Calculated properties

DFT-r2SCAN run on Ca2SeS (P4/nmm) finished: conduction-band effective mass = 0.42 m₀
r2SCAN+rVV10 run on Pb5Te4Se (I4/mmm) finished: conduction-band effective mass = 0.26 m₀